{"compound": "wurtzite GaN", "space_group": "P63mc", "system": "Cr on Ga's site, net spin 3 μB at charge 0 and 4 μB at charge -1", "method": "DFT-HSE06", "configuration-coordinate difference ΔQ between the q = 0 and q = -1 equilibrium geometries [amu^½ Å]": 1.27, "largest shift in atomic position between the relaxed 0 and -1 charge states [angstrom]": 0.15}
{"compound": "β-Si3N4", "system": "N-site Sb (Sb(N)), on the N site with 3 Si neighbours at a mean 1.74 Å, net spin 0 μB at charge +2 and 1 μB at charge +1, in a metastable form at charge +2", "method": "HISS", "remark": "it has rearranged away from the named sites; one charge is never the lowest (negative U)", "configuration-coordinate difference ΔQ between the q = +2 and q = +1 equilibrium geometries [amu^½ Å]": 2.70, "largest shift in atomic position between the relaxed +2 and +1 charge states [angstrom]": 0.20}